MnMo<sub>3</sub>V<sub>4</sub> [Im-3m, #229] / DFT (PBEsol) / density of states within about 0.4 eV of the Fermi energy 0.692 states/eV per atom / mixing enthalpy with respect to Pm-3m VMo and Pm-3m VMn 37.00 meV atom⁻¹
GeSi<sub>7</sub>Ti<sub>6</sub>Zr<sub>2</sub> [Cm, #8], neutral point defect V<sub>Ti</sub> (site 4 of 5), cell size N<sub>atoms</sub> = 32 / DFT-LDA / density of states within about 0.4 eV of the Fermi energy 0.468 states/eV per atom
BaNb<sub>5</sub>O<sub>8</sub> [P4/m, #83] / DFT (PBEsol) / density of states within about 0.4 eV of the Fermi energy 0.202 states/eV per atom
Hf<sub>3</sub>N<sub>8</sub>VZr<sub>4</sub> [R-3m, #166], neutral point defect v<sub>N</sub> (next to 3 Hf and 3 Zr), cell size N<sub>atoms</sub> = 32 / DFT (PBEsol) / density of states within about 0.4 eV of the Fermi energy 0.336 states/eV per atom / spin polarization near the Fermi level 2.44 % / net μ<sub>spin</sub> per cell 2.986 μB / highest spin moment of any atom 1.378 μB
Br<sub>3</sub>CaCd<sub>2</sub>Sb [P4/mmm, #123] / DFT (PBEsol) / density of states within about 0.4 eV of the Fermi energy 0.249 states/eV per atom / Hill-averaged shear modulus G<sub>H</sub> 17.19 GPa / Hill-averaged Young's modulus 44.88 GPa / ν<sub>H</sub> 0.305 / longitudinal wave speed c<sub>L</sub> in a polycrystal 3.482 km/s / transverse wave speed c<sub>T</sub> in a polycrystalline solid 1.843 km/s
BRu [P-6m2, #187] / HSE06 hybrid DFT / density of states within about 0.4 eV of the Fermi energy 0.204 states/eV per atom
In<sub>3</sub>Mg<sub>2</sub>S<sub>8</sub>Ti [R-3m, #166], point defect Bi<sub>Mg</sub>, substitution level 1/4 / HSE06 hybrid DFT / density of states within about 0.4 eV of the Fermi energy 0.167 states/eV per atom / spin polarization near the Fermi level 37.10 % / net μ<sub>spin</sub> per cell 2.45 μB / highest spin moment of any atom 0.956 μB
Ga<sub>3</sub>Ir<sub>2</sub>Sc<sub>3</sub> [P31m, #157], point defect La<sub>Sc</sub>, substitution level 1/9 / r2SCAN+SOC / density of states within about 0.4 eV of the Fermi energy 0.485 states/eV per atom
Ni3InC [R-3m] / MS1 / density of states within about 0.4 eV of the Fermi energy 0.468 states/eV per atom
Fe<sub>8</sub>S<sub>4</sub>Se<sub>3</sub>Te [I4mm, #107] / r2SCAN-L / density of states within about 0.4 eV of the Fermi energy 0.709 states/eV per atom
Mo<sub>3</sub>N<sub>5</sub>TaW [P3m1, #156], neutral point defect Ta<sub>W</sub>, cell size N<sub>atoms</sub> = 40 / DFT (PBEsol) (remark: doubtful: the cell may not be fully relaxed) / density of states within about 0.4 eV of the Fermi energy 0.467 states/eV per atom
B<sub>8</sub>Co<sub>3</sub>Fe<sub>5</sub> [Pmm2, #25] / AM05 / density of states within about 0.4 eV of the Fermi energy 0.735 states/eV per atom / spin polarization near the Fermi level -31.32 % / highest spin moment of any atom 1.198 μB
MAX-phase CGaTi<sub>2</sub>, point defect Si<sub>C</sub>, Si doping level: 25% / optB88-vdW / density of states within about 0.4 eV of the Fermi energy 0.574 states/eV per atom
orthorhombic BaCaRu2O6 [Pmn2_1] / DFT (PBEsol) (remark: doubtful: a missing or small moment may come from starting with too little spin, or none) / density of states within about 0.4 eV of the Fermi energy 0.812 states/eV per atom / mixing enthalpy with respect to Pnma CaRuO<sub>3</sub> and Pnma BaRuO<sub>3</sub> 46.56 meV atom⁻¹
AlIrLa [P-62m, #189], point defect Ga<sub>Al</sub>, Ga doping level: 16.7% / r2SCAN meta-GGA / density of states within about 0.4 eV of the Fermi energy 0.650 states/eV per atom
PTeY<sub>2</sub> [R3m, #160], point defect La<sub>Y</sub> (3-fold site), substitution level 1/14 / vdW-DF3-opt1 / density of states within about 0.4 eV of the Fermi energy 0.445 states/eV per atom
CoFe<sub>3</sub>Pd<sub>4</sub> [C2/m, #12] / r2SCAN meta-GGA / density of states within about 0.4 eV of the Fermi energy 0.596 states/eV per atom / spin polarization near the Fermi level -59.30 % / highest spin moment of any atom 3.346 μB
La<sub>2</sub>Ni<sub>3</sub>P<sub>4</sub> [P-4m2, #115], neutral point defect V<sub>La</sub>, cell size N<sub>atoms</sub> = 36 / HISS / density of states within about 0.4 eV of the Fermi energy 0.316 states/eV per atom
Ge<sub>2</sub>Ir<sub>2</sub>U [I4/mmm, #139], point defect Pd<sub>Ir</sub>, substitution level 1/10 / DFT-LDA (remark: not the ground state) / density of states within about 0.4 eV of the Fermi energy 1.619 states/eV per atom / spin polarization near the Fermi level 62.17 % / net μ<sub>spin</sub> per cell 10.7 μB / highest spin moment of any atom 1.903 μB
LaPt<sub>2</sub>SiZn [P4/nmm, #129], neutral point defect C<sub>i</sub>, cell size N<sub>atoms</sub> = 30 / vdW-DF3-opt2 / density of states within about 0.4 eV of the Fermi energy 0.550 states/eV per atom
Mo<sub>3</sub>S<sub>4</sub>Se<sub>2</sub>Te<sub>2</sub>Ti [Cm, #8] / r2SCAN+D3(BJ)-ATM / density of states within about 0.4 eV of the Fermi energy 0.424 states/eV per atom
LaNi<sub>3</sub>Zn<sub>2</sub> [Cmcm, #63] / DFT (PBEsol) / density of states within about 0.4 eV of the Fermi energy 0.740 states/eV per atom / Hill-averaged shear modulus G<sub>H</sub> 35.98 GPa / Hill-averaged Young's modulus 95.48 GPa / ν<sub>H</sub> 0.327 / longitudinal wave speed c<sub>L</sub> in a polycrystal 4.212 km/s / transverse wave speed c<sub>T</sub> in a polycrystalline solid 2.136 km/s
Ru<sub>5</sub>Si<sub>4</sub>W [P4/mmm, #123], point defect Pd<sub>Ru</sub> (8-fold site), Pd doping level: 10% / BEEF-vdW / density of states within about 0.4 eV of the Fermi energy 0.378 states/eV per atom
B<sub>2</sub>Cd [P6/mmm, #191] / WC / density of states within about 0.4 eV of the Fermi energy 0.243 states/eV per atom